Computed values

Tm3Ir (Pnma, #62) was studied in DFT (r2SCAN), where its ρ equals 11.53 g/cm3 and its DOS at EF equals 0.73 per eV per atom.
LaIn3 (Pm-3m, #221) was studied in r2SCAN+rVV10, where its ρ equals 7.55 g/cm3, its energy above the convex hull of competing phases equals 9 meV per atom, its crystal binding energy relative to isolated atoms equals 3.64 eV atom⁻¹ and its DOS at EF equals 0.57 per eV per atom.
Mg14AgIn (P4/mmm) was studied in DFT (r2SCAN), where its ρ equals 2.69 g/cm3, its energy above the convex hull of competing phases equals 34 meV per atom, its crystal binding energy relative to isolated atoms equals 1.86 eV atom⁻¹ and its DOS at EF equals 0.38 per eV per atom.
Within r2SCAN+rVV10, YSbSe3 (P2_1/m, #11) is found to have a ρ of 5.24 g/cm3, an energy above the convex hull of competing phases of 30 meV per atom and a crystal binding energy relative to isolated atoms of 4.26 eV atom⁻¹.
Within r2SCAN+rVV10, AgIn5Se4S4 (P-42m, #111) is found to have a ρ of 4.98 g/cm3, an energy above the convex hull of competing phases of 36 meV per atom and a crystal binding energy relative to isolated atoms of 3.45 eV atom⁻¹.
Er4O4S3 (Amm2, #38) was studied in DFT (r2SCAN), where its ρ equals 7.69 g/cm3 and its energy above the convex hull of competing phases equals 31 meV per atom.
Within DFT (r2SCAN), ScMn4Al8 (I4/mmm, #139) is found to have a ρ of 4.10 g/cm3, an energy above the convex hull of competing phases of 17 meV per atom, a crystal binding energy relative to isolated atoms of 3.86 eV atom⁻¹ and a DOS at EF of 0.27 per eV per atom.
Within r2SCAN+rVV10, ZnC3O3N5H5 (Cc, #9) is found to have a ρ of 2.33 g/cm3, an energy above the convex hull of competing phases of 60 meV per atom and a crystal binding energy relative to isolated atoms of 4.65 eV atom⁻¹.
Within r2SCAN+rVV10, In5Bi2Te (I4/mcm) is found to have a ρ of 8.15 g/cm3, an energy above the convex hull of competing phases of 79 meV per atom, a crystal binding energy relative to isolated atoms of 2.65 eV atom⁻¹ and a DOS at EF of 0.48 per eV per atom.
MnNb2O6 (Pbcn) was studied in r2SCAN+U, where its ρ equals 5.26 g/cm3 and its energy above the convex hull of competing phases equals -59 meV per atom. In the lab, MnNb2O6 (Pbcn) shows a density of 5.28 g/cm³ (manganocolumbite).
Within DFT (r2SCAN), V2AlB6 (P6/mmm, #191) is found to have a ρ of 4.46 g/cm3, an energy above the convex hull of competing phases of 30 meV per atom and a DOS at EF of 0.27 per eV per atom.
CaTh4Bi5 (Immm, #71) was studied in DFT (r2SCAN), where its ρ equals 9.76 g/cm3, its energy above the convex hull of competing phases equals 0 meV per atom, its crystal binding energy relative to isolated atoms equals 4.57 eV atom⁻¹ and its DOS at EF equals 0.54 per eV per atom.